Simulation summary

Task: estimate the revPBE result for trigonal HfTi<sub>2</sub>N<sub>3</sub> (No. 164).
Answer: density of states within about 0.4 eV of the Fermi level 0.378 states/eV per atom

Q: What does PBE give for bismuth on the titanium site (BiTi) (site 2 of 2) in hexagonal TaNbTiN<sub>3</sub> (No. 187) (25% Bi)?
A: The density of states within about 0.4 eV of the Fermi level is 0.397 states/eV per atom.

Q: What does rev-vdW-DF2 give for S substituting for N (site 1 of 8) in WMoN2 (P3m1) (4.17% S)?
A: The density of states within about 0.4 eV of the Fermi level is 0.414 states/eV per atom.

Task: estimate the r²SCAN result for fluorine on the carbon site (FC) in hexagonal tungsten carbide (1 in 18).
Answer: density of states within about 0.4 eV of the Fermi level 0.188 states/eV per atom

Task: estimate the r²SCAN result for a neutral Ti vacancy in Ta3TiC4 (Cmmm) (32-atom cell).
Answer: density of states within about 0.4 eV of the Fermi level 0.243 states/eV per atom

Task: estimate the PBE+D3(BJ) result for a neutral vacancy on the hafnium sublattice (VHf) in trigonal hafnium ditelluride (HfTe<sub>2</sub>) (No. 164) (27-atom cell).
Answer: density of states within about 0.4 eV of the Fermi level 0.388 states/eV per atom

Task: estimate the PBE result for antimony on the silicon site (SbSi) (site 3 of 3) in rhombohedral Mo<sub>2</sub>Si<sub>3</sub>C<sub>5</sub> (No. 160) (1 in 12).
Answer: density of states within about 0.4 eV of the Fermi level 0.344 states/eV per atom

Task: estimate the PBEsol result for a neutral vacancy on the ruthenium sublattice (VRu) in rhombohedral BiRuO<sub>3</sub> (No. 161) (30-atom cell) (remark: doubtful).
Answer: density of states within about 0.4 eV of the Fermi level 0.646 states/eV per atom